Ti4C3 [R-3m] (+3% biaxial strain in the (10-10) plane, other dimensions held) was studied in LDA, where its electronic DOS in a window of about ±0.2 eV centered on the Fermi energy equals 0.794 states/eV per atom. Within rSCAN, orthorhombic ordered Hf$_{0.2}$Zr$_{0.2}$Ti$_{0.6}$N [Imm2] is found to have an electronic DOS in a window of about ±0.2 eV centered on the Fermi energy of 0.375 states/eV per atom. Within PBEsol, trigonal InGa$_{2}$Bi$_{3}$ [P3m1] is found to have an electronic DOS in a window of about ±0.2 eV centered on the Fermi energy of 0.122 states/eV per atom. Pt2Mo-type VNi$_{2}$ [Immm] was studied in SCAN, where its electronic DOS in a window of about ±0.2 eV centered on the Fermi energy equals 0.784 states/eV per atom and its mean Fermi velocity ⟨v$_{F}$⟩ equals 3.710 10⁵ m/s. trigonal SrHg$_{2}$SnO$_{5}$ [P3m1] was studied in LAK (remark: doubtful), where its electronic DOS in a window of about ±0.2 eV centered on the Fermi energy equals 0.033 states/eV per atom. hexagonal ZrNbN$_{2}$ [P$\bar{6}$m2] ((0001) plane strained biaxially by -1%) was studied in WC+SOC, where its electronic DOS in a window of about ±0.2 eV centered on the Fermi energy equals 0.345 states/eV per atom and its mean Fermi velocity ⟨v$_{F}$⟩ equals 4.441 10⁵ m/s. ScAu2 [I4/mmm] was studied in PBEsol, where its electronic DOS in a window of about ±0.2 eV centered on the Fermi energy equals 0.354 states/eV per atom and its mean Fermi velocity ⟨v$_{F}$⟩ equals 5.751 10⁵ m/s. Within LDA, MoNbS4 [P-6m2] (+2.4% biaxial strain in the (0001) plane) is found to have an electronic DOS in a window of about ±0.2 eV centered on the Fermi energy of 0.450 states/eV per atom, an energy difference ΔE with respect to the unstrained lattice of 16.12 meV per atom and a mean in-plane stress σ$_{∥}$ (positive = tensile) of 6.054 GPa. Within WC, L12 PdAu$_{3}$ (-1.5% uniaxial deformation along [001]) (remark: doubtful) is found to have an electronic DOS in a window of about ±0.2 eV centered on the Fermi energy of 0.319 states/eV per atom. trigonal ZrCr$_{2}$N$_{3}$ [P$\bar{3}$m1] (fixed ZrTi$_{2}$N$_{3}$ cell) was studied in optB86b-vdW (remark: doubtful), where its electronic DOS in a window of about ±0.2 eV centered on the Fermi energy equals 0.240 states/eV per atom and its spin polarisation near the Fermi level equals -13.13 %. Within rSCAN, rhombohedral TiCrCSi [R3m] (uniaxial ε_[0001] = -4.5%, ε$_{⊥}$ = 0) is found to have an electronic DOS in a window of about ±0.2 eV centered on the Fermi energy of 0.783 states/eV per atom and a mean Fermi velocity ⟨v$_{F}$⟩ of 2.369 10⁵ m/s. B2 IrAl [Pm$\bar{3}$m] (external pressure of 2 GPa) was studied in revTPSS (remark: doubtful), where its electronic DOS in a window of about ±0.2 eV centered on the Fermi energy equals 0.217 states/eV per atom. Within PBEsol, monoclinic TiNbMo$_{2}$ [P2/m] is found to have an electronic DOS in a window of about ±0.2 eV centered on the Fermi energy of 1.133 states/eV per atom, a mean Fermi velocity ⟨v$_{F}$⟩ of 3.955 10⁵ m/s, a ħω_p (directional average) of 6.718 eV and a direction-averaged resistivity scaling figure of merit (ρ$_{0λ}$) of 5.868 10⁻¹⁶ Ω m². orthorhombic Fe$_{2}$Co [Fmmm] was studied in PBEsol (remark: doubtful), where its electronic DOS in a window of about ±0.2 eV centered on the Fermi energy equals 0.793 states/eV per atom. Within GFN1-xTB (tight binding), trigonal AlB$_{3}$N$_{3}$P [P3m1] (external pressure of 0.5 GPa) is found to have an electronic DOS in a window of about ±0.2 eV centered on the Fermi energy of 0.059 states/eV per atom. Within PBEsol, Sr2TiRuO6 [I4/m] (-1.5% uniaxial strain along [001]) is found to have an electronic DOS in a window of about ±0.2 eV centered on the Fermi energy of 0.306 states/eV per atom, a spin polarisation near the Fermi level of -38.93 %, a maximum local spin moment of 1.275 μ_B, an energy difference ΔE with respect to the unstrained lattice of 2.506 meV per atom and a longitudinal stress in uniaxial tension (+) or compression (−) of -4.254 GPa. PbTi2HfO6 [P4/mmm] was studied in AM05, where its electronic DOS in a window of about ±0.2 eV centered on the Fermi energy equals 0.297 states/eV per atom. monoclinic CoCdSb$_{2}$S$_{2}$ [Pm] was studied in r2SCAN, where its electronic DOS in a window of about ±0.2 eV centered on the Fermi energy equals 0.175 states/eV per atom. Within PBEsol, trigonal Co$_{2}$PdPtNi$_{2}$ [P3m1] is found to have an electronic DOS in a window of about ±0.2 eV centered on the Fermi energy of 1.181 states/eV per atom, a spin polarisation near the Fermi level of -71.01 % and a maximum local spin moment of 1.863 μ_B. CaTiB4C4 [P4/m] (-3% biaxial strain in the (001) plane) was studied in vdW-DF, where its electronic DOS in a window of about ±0.2 eV centered on the Fermi energy equals 0.141 states/eV per atom. Within PBEsol, trigonal Cd$_{3}$S$_{2}$Te [P$\bar{3}$m1] is found to have an electronic DOS in a window of about ±0.2 eV centered on the Fermi energy of 0.191 states/eV per atom. Hf4ZrC2N3 [Imm2] was studied in PBE+SOC, where its electronic DOS in a window of about ±0.2 eV centered on the Fermi energy equals 0.267 states/eV per atom. Within r2SCAN, trigonal LiMg$_{2}$ [P$\bar{3}$m1] (+0.75% uniaxial deformation along [11$\bar{2}$0]) is found to have an electronic DOS in a window of about ±0.2 eV centered on the Fermi energy of 0.409 states/eV per atom. rhombohedral ScNbS$_{3}$ [R$\bar{3}$] was studied in SCAN (remark: doubtful), where its electronic DOS in a window of about ±0.2 eV centered on the Fermi energy equals 0.504 states/eV per atom.